First-principles data

Compound & Space group & Case & Theory & Result \\
\hline
Co$_{3}$Cu$_{4}$ & R3 & - & r2SCAN & calculated band gap 0.00 eV \\
Cr2AlC & R-3m & (11-20) surface, 7.0 Å film & PBEsol & surface energy 2.86 J/m2 \\